Simulation summary

* hydroxylated monoclinic HfO2(-111) surface (2.3 terminal OH/nm², 2.3 bridging OH/nm²), Cl atom (bonded to Sn, and to Hf of the surface; Cl-Sn 2.37 Å, Cl-surface Hf 2.92 Å) of intact adsorbed SnCl4, at a coverage of 0.76/nm²: r²SCAN ΔSCF on r²SCAN+rVV10 geometries (remark: not checked against measurements; a bond of the surface opens) core-level Cl 2p3/2 binding-energy shift (relative to Cl bonded to Sn in gaseous SnCl4) -1.59 eV, initial-state part of the Cl 2p3/2 shift (relative to Cl bonded to Sn in gaseous SnCl4) -0.23 eV, final-state (screening) part of the Cl 2p3/2 shift (relative to Cl bonded to Sn in gaseous SnCl4) -1.36 eV